Simulation summary

formula & space group & functional & result \\
\hline
RhSc3S6 & F222, #22 & r2SCAN+rVV10 & density 3.56 g/cm^3; energy above the lowest-energy combination of other phases 64 meV per atom; cohesive energy (E_coh) 5.45 eV/atom \\
Al3Ir8Fe3Li2 & Pm-3m, #221 & DFT-r2SCAN & shear modulus 126 GPa; Young's modulus E 320 GPa \\
RbGa4O4H3F8(110) slab & Cm, #8 & DFT-r2SCAN & surface energy σ 0.45 J m-2 \\
KCuO & Ibca & DFT-HSE06 & E_f -0.99 eV/atom \\
Nb5Ti4Na2N11 & P-6m2, #187 & DFT-r2SCAN & density 6.10 g/cm^3; energy above the lowest-energy combination of other phases -16 meV per atom; cohesive energy (E_coh) 6.26 eV/atom; D(E_F) 0.05 per eV per atom \\
V2O5·3H2O & C2, #5 & r2SCAN+rVV10 & E_f -1.65 eV/atom \\
TiZr2Hf2C3N2 & Cm, #8 & DFT-r2SCAN & volume 11.9 A^3/atom \\
Ti4InS8 & R-3m, #166 & DFT-r2SCAN & bulk modulus B 31 GPa \\